Simulation summary

- ZnTe(110) [F$\bar{4}$3m]/ZrSe$_{3}$(001) [P2$_{1}$/m]: r2SCAN+rVV10 ideal work of separation (W$_{sep}$) 0.200 J/m2, minimum distance across the interface d$_{min}$ 3.66 Å, dipole potential step across the interface 0.0400 eV
- P4/nmm LaCuOS(102) on F-43m InP(110): r2SCAN+rVV10 ideal work of separation (W$_{sep}$) 0.841 J/m2, minimum distance across the interface d$_{min}$ 2.21 Å, dipole potential step across the interface -1.10 eV
- Fd-3m ZnRh2O4(100) on Fd-3m Si(100): r2SCAN+rVV10 ideal work of separation (W$_{sep}$) 3.85 J/m2, minimum distance across the interface d$_{min}$ 1.64 Å, dipole potential step across the interface -0.0820 eV
- Ge(110) [Fd$\bar{3}$m]/ZnGa$_{2}$O$_{4}$(110) [Fd$\bar{3}$m], coincidence cell 2: r2SCAN+rVV10 ideal work of separation (W$_{sep}$) 1.25 J/m2, minimum distance across the interface d$_{min}$ 1.85 Å, dipole potential step across the interface -0.101 eV
- P63/mcm Zr5Ge3(0001) on R-3m KSmS2(0001): r2SCAN+rVV10 (remark: this method failed a lab check: work of separation) ideal work of separation (W$_{sep}$) 0.905 J/m2
- Pmmn Ag3Sn(001) on Im-3m Cs(100): r2SCAN+rVV10 ideal work of separation (W$_{sep}$) 0.940 J/m2, minimum distance across the interface d$_{min}$ 3.39 Å, contact potential difference 2.36 eV
- rock salt-structured ZrN(001)–Sn(100) interface: r2SCAN+rVV10 separation work 1.60 J/m2, min(W$_{sep}$, 2γ_metal) 1.19 J/m2, contact angle (CA) 0 °, interfacial distance 2.75 Å
- Re(0001) [P6$_{3}$/mmc]/Bi$_{2}$Te$_{3}$(0001) [R$\bar{3}$m]: r2SCAN+rVV10 (remark: this method failed a lab check: work of separation) ideal work of separation (W$_{sep}$) 2.04 J/m2
- Nb$_{3}$B$_{4}$(101) [Immm]/La$_{2}$O$_{2}$Se(0001) [P$\bar{3}$m1]: r2SCAN+rVV10 (remark: this method failed a lab check: work of separation) ideal work of separation (W$_{sep}$) 1.72 J/m2
- R-3m TlBiS2(0001) on Pnma BiF3(101): r2SCAN+rVV10 ideal work of separation (W$_{sep}$) 0.339 J/m2, minimum distance across the interface d$_{min}$ 2.81 Å, dipole potential step across the interface -0.785 eV
- MgMoN$_{2}$(10$\bar{1}$0) [P6$_{3}$/mmc]/AlN(10$\bar{1}$0) [P6$_{3}$mc]: r2SCAN+rVV10 ideal work of separation (W$_{sep}$) 1.27 J/m2, minimum distance across the interface d$_{min}$ 2.30 Å, dipole potential step across the interface 0.0140 eV
- MoN(11$\bar{2}$0) [P6$_{3}$mc]/ZnGa$_{2}$O$_{4}$(111) [Fd$\bar{3}$m], coincidence cell 2: r2SCAN+rVV10 (remark: this method failed a lab check: work of separation) ideal work of separation (W$_{sep}$) 2.34 J/m2
- WC(11$\bar{2}$0) [P$\bar{6}$m2]/Si$_{2}$N$_{2}$O(100) [Cmc2$_{1}$]: r2SCAN+rVV10 (remark: this method failed a lab check: work of separation) ideal work of separation (W$_{sep}$) 2.84 J/m2
- Ru(0001) [P6$_{3}$/mmc]/Ca$_{3}$PN(110) [Pm$\bar{3}$m]: r2SCAN+rVV10 (remark: this method failed a lab check: work of separation) ideal work of separation (W$_{sep}$) 1.25 J/m2
- Al-terminated 211 MAX-structured Ti$_{2}$AlN(0001)–Al$_{3}$Sc(111) interface: r2SCAN+rVV10 separation work 2.38 J/m2, min(W$_{sep}$, 2γ_metal) 2.38 J/m2, contact angle (CA) 54.3 °, interfacial distance 2.38 Å
- Bi$_{2}$Te$_{3}$(0001) [R$\bar{3}$m]/BiVO$_{4}$(010) [C2/c]: r2SCAN+rVV10 ideal work of separation (W$_{sep}$) 0.314 J/m2, minimum distance across the interface d$_{min}$ 3.13 Å, dipole potential step across the interface -0.464 eV
- Pnma Tl2BeF4(100) on R-3m GeSb2Te4(0001): r2SCAN+rVV10 ideal work of separation (W$_{sep}$) 0.184 J/m2, minimum distance across the interface d$_{min}$ 3.24 Å, dipole potential step across the interface 0.337 eV
- PrHg(110) [Pm$\bar{3}$m]/Hf$_{3}$Ge(110) [P4$_{2}$/n]: r2SCAN+rVV10 ideal work of separation (W$_{sep}$) 2.56 J/m2, minimum distance across the interface d$_{min}$ 2.93 Å, contact potential difference -0.555 eV
- C2/m NbSb2(20-1) on F-43m ZnS(110): r2SCAN+rVV10 (remark: this method failed a lab check: work of separation) ideal work of separation (W$_{sep}$) 0.484 J/m2
- SmSI(0001) [R$\bar{3}$m]/NdOBr(001) [P4/nmm]: r2SCAN+rVV10 ideal work of separation (W$_{sep}$) 0.194 J/m2, minimum distance across the interface d$_{min}$ 3.87 Å, dipole potential step across the interface -0.131 eV
- HfS$_{3}$(001) [P2$_{1}$/m]/CuGaS$_{2}$(110) [I$\bar{4}$2d]: r2SCAN+rVV10 ideal work of separation (W$_{sep}$) 0.300 J/m2, minimum distance across the interface d$_{min}$ 2.38 Å, dipole potential step across the interface -0.625 eV
- scheelite-structured BaWO$_{4}$(001)–Pd(111) interface: r2SCAN+rVV10 (remark: this method failed a lab check: a work of adhesion's change between two substrates) separation work 0.700 J/m2, min(W$_{sep}$, 2γ_metal) 0.701 J/m2, contact angle (CA) 129 °
- Pca21 ZrO2(110) on Pbcn MgTe2O5(001): r2SCAN+rVV10 ideal work of separation (W$_{sep}$) 0.870 J/m2, minimum distance across the interface d$_{min}$ 2.11 Å, dipole potential step across the interface -0.0209 eV
- Hf$_{3}$Ge$_{2}$(110) [P4/mbm]/InNbO$_{4}$(110) [P2/c]: r2SCAN+rVV10 (remark: this method failed a lab check: work of separation) ideal work of separation (W$_{sep}$) 3.35 J/m2